{"formula": "MgLaAg2Ga2", "sg": "P-3m1", "xc": "PET-MAD-S 1.6 (machine-learned potential)", "modulus of rigidity (Hill average) [GPa]": 26.83, "Young's modulus E in the Hill approximation [GPa]": 71.37, "elastic stiffness coefficient c11 [GPa]": 125.6, "elastic stiffness coefficient c12 [GPa]": 55.93, "elastic stiffness coefficient c13 [GPa]": 42.03, "elastic stiffness coefficient c33 [GPa]": 103.9}
{"formula": "BaZn2SnGe", "sg": "Imm2", "xc": "PET-MAD-S 1.6 (machine-learned potential)", "ΔHf [eV per atom]": -0.38}
{"formula": "Cs3OI", "sg": "Pm-3m", "case": "cell parameters taken from Rb3OI", "xc": "LDA", "frequency of the lowest Γ-point optical mode (negative values denote imaginary frequencies) [cm⁻¹]": -143.7}
{"formula": "SnSi5Ge4", "sg": "Imm2", "xc": "HSE06", "theoretical band-gap energy [eV]": 0.89}